First-principles data

PBEsol run on Ag2CO3 (space group P21/m), Ga substituting for Ag, 1 in 12 finished: substitution energy E_sub = -1.29 eV
MS-PBEl run on CaHfO3 (space group Cmcm), Na substituting for Ca (4-fold site), 1 in 8 (remark: doubtful: it includes the strain energy of another functional's geometry) finished: substitution energy E_sub = 4.65 eV